Calculated properties

Compound  Case  Functional  Remark  Gibbs energy rise at 25 °C (between the two points that set ωB97M-V's barrier) [kJ/mol]
aqueous cleavage of the In-O bond of [In(OH)3-OSi(OH)3]⁻ (a cluster model of a silicate of In) by water  extra explicit H2O: 3, medium: pure water, reaction: hydrolysis  B3LYP-D4/C-PCM  this method missed its lab check; the metal has fewer neighbors than in many solids, so may react far more easily than its film; the metal may hold too few waters; ωB97M-V's barriers on metals are below measured ones; forms with a further bridge, which can be much lower, were left out  19.4
aqueous cleavage of the Si-H bond of Si(BH3⁻)(SiH3)(OH)-H (a cluster model of silicon with boron) by water  pure water, 3 explicit water molecules added, direct reaction, no adduct formed  B3LYP-D4/C-PCM  this method missed its lab check  154.6
the aqueous cleavage of the Si-O bond of Si(CH3)2(OH)-OH (a cluster model of a low-k organosilicate) by F⁻  3 further explicit waters, etchant at 1 mol/L, associative path  B3LYP-D4/C-PCM  this method missed its lab check  99.8
aqueous cleavage of the Si-O bond of Si(CH2NH2)(OH)2-OSiH3 (a cluster model of a low-k film or a silane's monolayer) by F⁻  3 additional explicit water molecules, 1 M etchant, associative mechanism  B3LYP-D4/C-PCM  this method missed its lab check  65.9